| Crystal | Space group | Case | Theory | Mean distance from Si to 3 O neighbours (for the defect's Si) [Å] | Bond length N-Si (at the defect) [Å] |
|---|---|---|---|---|---|
| monoclinic HfO2 | P21/c | N on O's site next to Si on Hf's site, charge -1, at a 4-fold site of O, C1 symmetry | HSE06 at r2SCAN's lattice | 1.672 | 1.751 |